DFT results

Within PBEsol, Mg3MoN4 (Pmn21) (remark: without LO-TO splitting) is found to have a maximum zone-center phonon frequency (no LO-TO splitting) of 869 cm^-1.
thorium nitride bromide (ThNBr) (P4/nmm, #129) (-1.5% (001) biaxial strain) was studied in PBEsol (remark: doubtful: it relaxed to a cell whose proportions differ from the given one's by over 8%; without LO-TO splitting), where its maximum zone-center phonon frequency (no LO-TO splitting) equals 574 cm^-1.
intermetallic TiCu2Al (Fm-3m, #225) (+3% uniaxial deformation along [110], cell otherwise fixed) was studied in PET-OMat-S (machine-learned potential) (remark: without LO-TO splitting), where its maximum zone-center phonon frequency (no LO-TO splitting) equals 280 cm^-1.
SrPtF (strontium platinum fluoride) (R-3m, #166) was studied in PET-MAD-S 1.6 (machine-learned potential) (remark: without LO-TO splitting), where its maximum zone-center phonon frequency (no LO-TO splitting) equals 290 cm^-1.
Within PET-OMat-S (machine-learned potential), MgFeF6 (magnesium iron fluoride) (R-3, #148) (+1.6% (0001) biaxial strain) (remark: without LO-TO splitting) is found to have a maximum zone-center phonon frequency (no LO-TO splitting) of 526 cm^-1.
Within r2SCAN, Ga3AlAsSb3 (Pmm2) (-2.4% biaxial strain in the (100) plane) (remark: without LO-TO splitting) is found to have a maximum zone-center phonon frequency (no LO-TO splitting) of 347 cm^-1.
Within r2SCAN, MgZr3 (I4/mmm) (remark: without LO-TO splitting) is found to have a maximum zone-center phonon frequency (no LO-TO splitting) of 268 cm^-1.
Within PBEsol, strontium aluminum niobate (Sr2AlNbO6) (I4/m, #87) (+2.4% uniaxial deformation along [110], cell otherwise fixed) (remark: without LO-TO splitting) is found to have a maximum zone-center phonon frequency (no LO-TO splitting) of 815 cm^-1.
BeMg3SeTe3 (P3m1, #156) was studied in PBEsol (remark: without LO-TO splitting), where its maximum zone-center phonon frequency (no LO-TO splitting) equals 455 cm^-1.
intermetallic VPt (P4/mmm, #123) (-2% (001) biaxial strain) was studied in PBEsol (remark: without LO-TO splitting), where its maximum zone-center phonon frequency (no LO-TO splitting) equals 236 cm^-1.
Cs2NaIrCl6 (cesium sodium iridium chloride) (Fm-3m, #225) (+1.6% uniaxial deformation along [110], cell otherwise fixed) was studied in PBEsol (remark: without LO-TO splitting), where its maximum zone-center phonon frequency (no LO-TO splitting) equals 332 cm^-1.
CuNb2S5O (P1, #1) (+4.5% axial strain in the [010] direction) was studied in r2SCAN (remark: without LO-TO splitting), where its maximum zone-center phonon frequency (no LO-TO splitting) equals 669 cm^-1.
Within PET-OMat-S+D3(BJ) (machine-learned potential), YMoN3 (yttrium molybdenum nitride) (Pmc21, #26) (remark: without LO-TO splitting) is found to have a maximum zone-center phonon frequency (no LO-TO splitting) of 904 cm^-1.
InAl6Sb7 (indium aluminum antimonide) (R3m, #160) was studied in PET-OMat-S+D3(BJ) (machine-learned potential) (remark: without LO-TO splitting), where its maximum zone-center phonon frequency (no LO-TO splitting) equals 329 cm^-1.
Within PBEsol, Li6Ag2B (Fm-3m) (remark: without LO-TO splitting) is found to have a maximum zone-center phonon frequency (no LO-TO splitting) of 582 cm^-1.
YScAl2N4 (R3m) was studied in SevenNet-0 (machine-learned potential) (remark: without LO-TO splitting), where its maximum zone-center phonon frequency (no LO-TO splitting) equals 669 cm^-1.